First-principles data

hydroxylated monoclinic HfO2(-111) surface (2.3 terminal OH/nm², 2.3 bridging OH/nm²), adsorbed product of the step O-Ta(NtBu)(NEt2)2* + H2O → O-Ta(NtBu)(NEt2)(OH)* + HNEt2 (earlier: Ta(NtBu)(NEt2)3 binds at O-H and loses NEt2 as HNEt2), adsorbed at a surface density of 0.76 × 10¹⁴ per cm² / r2SCAN on r2SCAN+rVV10 geometries (remark: the product may have lower forms) / shift of the vacuum level by the adsorbate (relative to the adsorbate-free surface) -0.81 eV
clean (-111) face of ZrO2 in the monoclinic phase, adsorbed product of the step WF5* → WF4* + F* (earlier: WF6 dissociates at its bond to F), adsorbed at a surface density of 0.75 × 10¹⁴ per cm² / r2SCAN on r2SCAN+rVV10 geometries (remark: the product may have lower forms) / shift of the vacuum level by the adsorbate (relative to the adsorbate-free surface) 0.85 eV
(OH + H)/Si(100)-(2×1) (one pair per dimer, all OH on one side of the row), intact adsorbed MeSO3H, adsorbed at a surface density of 0.85 × 10¹⁴ per cm² / r2SCAN on r2SCAN+rVV10 geometries (remark: the surface is metastable, as it has a lower form; at best metastable, as a reacted form is lower) / shift of the vacuum level by the adsorbate (relative to the adsorbate-free surface) -0.27 eV
clean Ge(100)-p(2×2) with buckled dimers, adsorbed product of the step SiH(NMe2)3 → SiH(NMe2)2* + NMe2*, adsorbed at a surface density of 0.78 × 10¹⁴ per cm² / r2SCAN on r2SCAN+rVV10 geometries (remark: the product may have lower forms) / shift of the vacuum level by the adsorbate (relative to the adsorbate-free surface) -1.17 eV
α-cristobalite SiO2(101) with 2.4 OSiMe3 and 2.4 OH per nm², intact adsorbed BuOH, coverage 0.61 per nm² / r2SCAN on r2SCAN+rVV10 geometries (remark: one of several forms of this termination) / shift of the vacuum level by the adsorbate (relative to the adsorbate-free surface) -0.04 eV
β-Si3N4(0001) surface with 6.0 NH2 and 6.0 NH groups per nm², intact adsorbed Mo(NtBu)2(NMe2)2, adsorbed at a surface density of 0.67 × 10¹⁴ per cm² / r2SCAN on r2SCAN+rVV10 geometries / shift of the vacuum level by the adsorbate (relative to the adsorbate-free surface) -0.21 eV
(0001)-oriented wurtzite-phase ZnO, surface-hydroxylated to 5.6 bridging OH groups/nm², adsorbed product of the step O-H* + ZnMe2 → O-ZnMe* + CH4, adsorbed at a surface density of 0.92 × 10¹⁴ per cm² / r2SCAN on r2SCAN+rVV10 geometries (remark: the slab has an unscreened polarization field; the product may have lower forms) / shift of the vacuum level by the adsorbate (relative to the adsorbate-free surface) 0.97 eV
amorphous InGaZnO4 with 6.9 OH groups/nm², intact adsorbed Hf(NEtMe)4, adsorbed at a surface density of 0.43 × 10¹⁴ per cm² / r2SCAN on r2SCAN+rVV10 geometries (remark: one small patch, and a learned potential made the glass; the surface is metastable, as it has a lower form; at best metastable, as a reacted form is lower) / shift of the vacuum level by the adsorbate (relative to the adsorbate-free surface) -0.26 eV
amorphous Ta2O5 with 4.7 OH per nm², reacted acetic acid (split into C2H3O2 (on Ta) and H (on O)), coverage 0.79 per nm² / r2SCAN on r2SCAN+rVV10 geometries (remark: one small patch, and a learned potential made the glass; the surface is metastable, as it has a lower form; other products may be lower) / shift of the vacuum level by the adsorbate (relative to the adsorbate-free surface) 0.28 eV
AlN (0001) face with adsorbed fluorine (F/top-layer Al atomic ratio = 0.75), reacted CF2 (split into C (on Al and N) and 2 × F (on Al)), adsorbed at a surface density of 1.00 × 10¹⁴ per cm² / r2SCAN on r2SCAN+rVV10 geometries (remark: the slab has an unscreened polarization field; other products may be lower) / shift of the vacuum level by the adsorbate (relative to the adsorbate-free surface) 0.21 eV
amorphous Al2O3 with a surface fluorine density of 7.2 nm⁻², intact adsorbed W(CO)6, adsorbed at a surface density of 0.90 × 10¹⁴ per cm² / r2SCAN on r2SCAN+rVV10 geometries (remark: one small patch, and a learned potential made the glass; the surface is metastable, as it has a lower form) / shift of the vacuum level by the adsorbate (relative to the adsorbate-free surface) -0.91 eV
bare β-Ga2O3(010), reacted Cl2 (split into Cl (on O) and Cl (on Ga)), coverage 0.73 per nm² / r2SCAN on r2SCAN+rVV10 geometries (remark: the surface is metastable, as it has a lower form; other products may be lower) / shift of the vacuum level by the adsorbate (relative to the adsorbate-free surface) -0.25 eV
hydroxylated (001) surface of anatase TiO2 with 4.7 terminal OH groups per nm², adsorbed atomic O, adsorbed at a surface density of 0.78 × 10¹⁴ per cm² / r2SCAN on r2SCAN+rVV10 geometries (remark: the real surface's full reconstruction is left out; a bond of the surface opens) / shift of the vacuum level by the adsorbate (relative to the adsorbate-free surface) 0.04 eV
rutile SnO2(110) bearing terminal and bridging OH at 4.7 and 4.7 nm⁻² respectively, adsorbed product of the step OH* + EtOH → OEt* + H2O, adsorbed at a surface density of 0.78 × 10¹⁴ per cm² / r2SCAN on r2SCAN+rVV10 geometries (remark: the product may have lower forms) / shift of the vacuum level by the adsorbate (relative to the adsorbate-free surface) -0.13 eV